Calculated properties

## Mo(110) (clean surface), ordered monolayer of the alkyne C8H6 (R-C≡CH → RCC* + ½ H2, R = phenyl), surface density 3.58 molecules per nm², 1 in each cell
rev-vdW-DF2 results
remark: this kind of calculation missed its lab check; such tilts were far too large
polar angle of the tail axis measured from the substrate normal: 33 degrees

## bare (001)-oriented monoclinic HfO2 surface, ordered monolayer of the alcohol C4H10O (R-OH → RO* + H*, R = butyl, H* on a surface anion), surface density 3.79 molecules per nm², 1 in each cell
rev-vdW-DF2 results
remark: this kind of calculation missed its lab check; such tilts were far too large
polar angle of the tail axis measured from the substrate normal: 63 degrees

## Ru(0001) (clean surface), ordered monolayer of the thiol C4H10S (R-SH → RS* + ½ H2, R = butyl), surface density 3.97 molecules per nm², 1 in each cell
rev-vdW-DF2 results
remark: this kind of calculation missed its lab check; such tilts were far too large
polar angle of the tail axis measured from the substrate normal: 47 degrees

## Ir(111) (clean surface), ordered monolayer of the carboxylic acid C19H38O2 (R-COOH → RCOO* + ½ H2, R = octadecyl), surface density 5.24 molecules per nm², 1 in each cell
rev-vdW-DF2 results
remark: this kind of calculation missed its lab check; such tilts were far too large
polar angle of the tail axis measured from the substrate normal: 17 degrees

## W(110) (clean surface), ordered monolayer of the amine C18H39N (R-NH2 → RNH2*, R = octadecyl), surface density 4.72 molecules per nm², 1 in each cell
rev-vdW-DF2 results
remark: this kind of calculation missed its lab check; such tilts were far too large
polar angle of the tail axis measured from the substrate normal: 32 degrees

## Cu(111) (clean surface), ordered monolayer of the phosphonic acid C11H23O3P (R-PO(OH)2 → RPO3H* + ½ H2, R = undec-10-enyl), surface density 3.64 molecules per nm², 1 in each cell
rev-vdW-DF2 results
remark: this kind of calculation missed its lab check; such tilts were far too large
polar angle of the tail axis measured from the substrate normal: 52 degrees

## bare rutile TiO2(110), ordered monolayer of the phosphonic acid C8H19O3P (R-PO(OH)2 → RPO3H* + H*, R = octyl, H* on a surface anion), 2.61 molecules per nm², 1 per cell
rev-vdW-DF2 results
remark: this kind of calculation missed its lab check; sensitive to the slab's thickness; such tilts were far too large
polar angle of the tail axis measured from the substrate normal: 64 degrees

## Au(111) (clean surface), ordered monolayer of the thiol C6HF5S (R-SH → RS* + ½ H2, R = pentafluorophenyl), surface density 2.75 molecules per nm², 1 in each cell
rev-vdW-DF2 results
remark: this kind of calculation missed its lab check; without the metal adatoms that real thiolates bind; such tilts were far too large; without the herringbone reconstruction
polar angle of the tail axis measured from the substrate normal: 47 degrees

## clean alpha-Al2O3 (0001), ordered monolayer of the amine C8H19N (R-NH2 → RNH2*, R = octyl), surface density 5.11 molecules per nm², 1 in each cell
rev-vdW-DF2 results
remark: this kind of calculation missed its lab check; such tilts were far too large
polar angle of the tail axis measured from the substrate normal: 31 degrees

## Ag(111) (clean surface), ordered monolayer of the phosphonic acid C4H11O3P (R-PO(OH)2 → RPO3H* + ½ H2, R = butyl), surface density 4.63 molecules per nm², 1 in each cell
rev-vdW-DF2 results
remark: this kind of calculation missed its lab check; such tilts were far too large
polar angle of the tail axis measured from the substrate normal: 43 degrees

## bare wurtzite ZnO(10-10), ordered monolayer of the thiol C4H10S (R-SH → RS* + H*, R = butyl, H* on a surface anion), surface density 2.98 molecules per nm², 1 in each cell
rev-vdW-DF2 results
remark: this kind of calculation missed its lab check; such tilts were far too large
polar angle of the tail axis measured from the substrate normal: 93 degrees

## bare (001)-oriented monoclinic WO3 surface, ordered monolayer of the thiol C12H26S (R-SH → RS* + H*, R = dodecyl, H* on a surface anion), surface density 1.84 molecules per nm², 1 in each cell
rev-vdW-DF2 results
remark: this kind of calculation missed its lab check; such tilts were far too large; protons moved, so the layer isn't quite the equation's product
polar angle of the tail axis measured from the substrate normal: 70 degrees

## Co(0001) (clean surface), ordered monolayer of the phosphonic acid C12H27O3P (R-PO(OH)2 → RPO3* + H2, R = dodecyl), surface density 3.17 molecules per nm², 1 in each cell
rev-vdW-DF2 results
remark: this kind of calculation missed its lab check; such tilts were far too large
polar angle of the tail axis measured from the substrate normal: 56 degrees

## clean Cu2O(111) surface, ordered monolayer of the carboxylic acid C5H10O2 (R-COOH → RCOO* + H*, R = butyl, H* on a surface anion), surface density 3.23 molecules per nm², 1 in each cell
rev-vdW-DF2 results
remark: this kind of calculation missed its lab check; such tilts were far too large; a non-stoichiometric surface may be more stable; includes a rearrangement of the surface
polar angle of the tail axis measured from the substrate normal: 73 degrees

## bare (-111)-oriented monoclinic ZrO2 surface, ordered monolayer of the amine C18H39N (R-NH2 → RNH2*, R = octadecyl), surface density 2.25 molecules per nm², 1 in each cell
rev-vdW-DF2 results
remark: this kind of calculation missed its lab check; such tilts were far too large
polar angle of the tail axis measured from the substrate normal: 67 degrees

## 4H-SiC(0001), with one OH on each top Si atom, ordered monolayer of the aminosilane C22H49NSi (O-H* + R-SiMe2(NMe2) → O-SiMe2R* + HNMe2, R = octadecyl), surface density 2.04 molecules per nm², 1 in each cell
rev-vdW-DF2 results
remark: this kind of calculation missed its lab check; on the hexagonally stacked one of this polytype's two terraces; such tilts were far too large
polar angle of the tail axis measured from the substrate normal: 66 degrees

## hydroxylated α-quartz SiO2(0001) (9.7 geminal silanols/nm²), ordered monolayer of the silanetriol C8H20O3Si (O-H* + R-Si(OH)3 → O-Si(OH)2R* + H2O, R = octyl), surface density 4.87 molecules per nm², 1 in each cell
rev-vdW-DF2 results
remark: this kind of calculation missed its lab check; such tilts were far too large; the silanes aren't cross-linked
polar angle of the tail axis measured from the substrate normal: 3 degrees